Calculated properties

Ru4PtGa5 (space group P4/mmm) by HISS → N(E) within ~0.2 eV of E_F 0.336 states/eV per atom
Co2B3 (space group P63/mmc) by TPSS → N(E) within ~0.2 eV of E_F 0.469 states/eV per atom
Mg₂LuWO₆ (space group R3) by mBEEF → N(E) within ~0.2 eV of E_F 0.812 states/eV per atom
CaMnAs (space group P4/nmm), at 4.5 GPa by BLYP → N(E) within ~0.2 eV of E_F 0.657 states/eV per atom, spin polarisation in the vicinity of the Fermi level 39.98 %, maximum spin magnetic moment on a single atom 2.333 μ_B
Cu₅Zn₂Ga (space group I4/mmm), +1.2% uniaxial strain along [110] by DFT-r2SCAN → N(E) within ~0.2 eV of E_F 0.264 states/eV per atom, total energy per atom referenced to zero strain 0.299 meV/atom, σ_uniaxial (tensile > 0) -0.483 GPa
ZrTaSe2Te2 (space group P-3m1) by OFR2 → N(E) within ~0.2 eV of E_F 0.479 states/eV per atom
Ta2W3Mo2 (space group R-3m), +1% biaxial strain in the (0001) plane by DFT-HSE06 → N(E) within ~0.2 eV of E_F 0.333 states/eV per atom, total energy per atom referenced to zero strain 3.963 meV/atom, average in-plane stress (tensile positive) 3.838 GPa
TiWCo₃ (space group Cc) by GAM → N(E) within ~0.2 eV of E_F 0.970 states/eV per atom